First-principles data

Formula	Space group	Case	Theory	Remark	Result
Ta	Im-3m	V migration by the vacancy mechanism, path: the lowest for long-range travel, on Ta's site, paired with a vacancy of Ta	RPBE	a rival form or path lies close; the same calculation in PBEsol missed its lab check	migration volume (positive if pressure raises the barrier) 1.9 Å^3; dE_m/dε for in-plane biaxial strain, (110) plane (ε > 0 in tension, min. over orientations) -28 meV/%; highest slope of migration energy vs. tensile biaxial strain in the (110) plane among hop orientations -16 meV/%; change in migration barrier per unit tensile strain, uniaxial stress along [100] -5 meV/%
BN	F-43m	S migration by the interstitial mechanism, path: the lowest for long-range travel, charge +2	PBEsol	a change of spin could lower the barrier; a rival form or path lies close; not checked against measurements	migration volume (positive if pressure raises the barrier) -0.7 Å^3; dE_m/dε for in-plane biaxial strain, (001) plane (ε > 0 in tension, min. over orientations) -174 meV/%; highest slope of migration energy vs. tensile biaxial strain in the (001) plane among hop orientations 128 meV/%; minimum strain derivative of the migration barrier over orientations, uniaxial stress along [110] (tensile strain positive) -89 meV/%; (∂Em/∂ε)_max over orientations, uniaxial stress along [110], tension positive 91 meV/%
gold (Au)	-	diffusion of gold-site rhenium via gold vacancies, path: the lowest for long-range travel	PBEsol	this method missed its lab check	migration volume (positive if pressure raises the barrier) 4.5 Å^3; dE_m/dε for in-plane biaxial strain, (111) plane (ε > 0 in tension, min. over orientations) -48 meV/%; highest slope of migration energy vs. tensile biaxial strain in the (111) plane among hop orientations -14 meV/%; minimum strain derivative of the migration barrier over orientations, uniaxial stress along [100] (tensile strain positive) -76 meV/%; (∂Em/∂ε)_max over orientations, uniaxial stress along [100], tension positive 32 meV/%
gallium arsenide (GaAs)	-	diffusion of interstitial helium, path: the lowest for long-range travel, charge 0	PBEsol	the same calculation in r2SCAN missed its lab check	migration volume (positive if pressure raises the barrier) 2.8 Å^3; rate of change of the diffusion barrier with equibiaxial tensile strain in the (001) plane -13 meV/%; minimum strain derivative of the migration barrier over orientations, uniaxial stress along [110] (tensile strain positive) -22 meV/%; (∂Em/∂ε)_max over orientations, uniaxial stress along [110], tension positive 9 meV/%
A-lanthanum oxide	-	diffusion of interstitial tantalum, path: the lowest for long-range travel within one plane, charge +2	PBEsol	a rival form or path lies close; not checked against measurements	migration volume (positive if pressure raises the barrier) 15.9 Å^3